Simulation summary

Within DFT (r2SCAN), a single N-for-O substitution in an amorphous InGaZnO4 model obtained by cooling at 270 K ps⁻¹ (where the host O had one 1.82 Å bond to Ga and two bonds to In of 2.14 and 2.32 Å) (remark: a learned potential made the glass; not checked against measurements, and a related check on crystals missed; a single hole may be bound too weakly; one site in one model) is found to have a transition level ε(+/0) measured down from the CBM of 0.17 eV, a transition level ε(0/−) measured down from the CBM of 0.67 eV, a transition level ε(+/0) measured from the VBM of 1.15 eV and a transition level ε(0/−) measured from the VBM of 0.66 eV.